A (011)-oriented surface of Hf$_2$Mn$_4$Si$_5$ (Ibam, #72) was studied in r2SCAN meta-GGA, where its ΔE$_{ads}$ of undissociated NH$_3$ at the r²SCAN level equals -1.54 eV.

Within r2SCAN meta-GGA, a (001)-oriented surface of YCu$_6$Ga$_6$ (Immm, #71) is found to have a ΔE$_{ads}$ of undissociated NH$_3$ at the r²SCAN level of -1.11 eV.

Within r2SCAN meta-GGA, a (100)-oriented surface of TaW$_3$B$_4$ (Cm, #8) is found to have a ΔE$_{ads}$ of undissociated NH$_3$ at the r²SCAN level of -1.10 eV.

Within r2SCAN meta-GGA, the (211) surface of antiperovskite Sr3PbO (Pm-3m) is found to have a ΔE$_{ads}$ of undissociated NH$_3$ at the r²SCAN level of -0.79 eV.

Within r2SCAN meta-GGA, a (010)-oriented surface of K$_2$Ba$_9$Sn$_3$O$_4$ (Cmmm, #65) is found to have a ΔE$_{ads}$ of undissociated NH$_3$ at the r²SCAN level of -0.67 eV.

Within r2SCAN meta-GGA, a (110)-oriented surface of MgAlVO$_4$ (Imma, #74) is found to have a ΔE$_{ads}$ of undissociated NH$_3$ at the r²SCAN level of -1.16 eV.

Within r2SCAN meta-GGA, the (011) surface of Sc4GeSe3 (Pnnm) is found to have a ΔE$_{ads}$ of undissociated NH$_3$ at the r²SCAN level of -1.15 eV.

A (10$\bar{1}$0)-oriented surface of ScZrBi$_2$ (P$\bar{3}$m1, #164) was studied in r2SCAN meta-GGA, where its ΔE$_{ads}$ of undissociated NH$_3$ at the r²SCAN level equals -1.21 eV.

A (10$\bar{1}$0)-oriented surface of Sc$_2$AsS (P6$_3$/mmc, #194) was studied in r2SCAN meta-GGA, where its ΔE$_{ads}$ of undissociated NH$_3$ at the r²SCAN level equals -1.06 eV.

A (001)-oriented surface of Sc$_4$As$_3$Se (I4/mmm, #139) was studied in r2SCAN meta-GGA, where its ΔE$_{ads}$ of undissociated NH$_3$ at the r²SCAN level equals -0.96 eV.

Within r2SCAN meta-GGA, a (100)-oriented surface of orthorhombic LaTiO$_3$ is found to have a ΔE$_{ads}$ of undissociated NH$_3$ at the r²SCAN level of -0.81 eV.

Within r2SCAN meta-GGA, the (101) surface of Ca4GeSi (P4/mmm) is found to have a ΔE$_{ads}$ of undissociated NH$_3$ at the r²SCAN level of -0.76 eV.